According to the study of doping limits (r2SCAN+rVV10, against HSE06's band edges), CdHg2SeTe2 in Cmc21 has an upper limit of the Fermi level under n-type doping, measured down from the CBM of -0.57 eV, a p-type pinning level E_pin − E_VBM of -0.18 eV and a doping limit (lesser of n-type and p-type) of -0.57 eV.
According to the study of doping limits (r2SCAN, against HSE06's band edges), Ba3MgTa2O9 in P-3m1 has an upper limit of the Fermi level under n-type doping, measured down from the CBM of -0.03 eV and a p-type pinning level E_pin − E_VBM of 1.17 eV.
At the the study of doping limits (r2SCAN, against HSE06's band edges) level, Mg2SeTe in R3m shows an upper limit of the Fermi level under n-type doping, measured down from the CBM of -0.65 eV and a p-type pinning level E_pin − E_VBM of 0.09 eV.
According to the study of doping limits (r2SCAN, against HSE06's band edges), Cs4Ca3H10 in I4/mmm has an upper limit of the Fermi level under n-type doping, measured down from the CBM of -0.26 eV and a p-type pinning level E_pin − E_VBM of 2.36 eV.